Computed values

formula & space group & system & functional & calculated min. direct gap [eV] \\
\hline
Ac2SiI2 & P-3m1 & -1% biaxial strain in the (0001) plane & r2SCANh & 0.876 \\
AlIn2N3 & I4/mmm & - & DFT (LDA) & 1.757 \\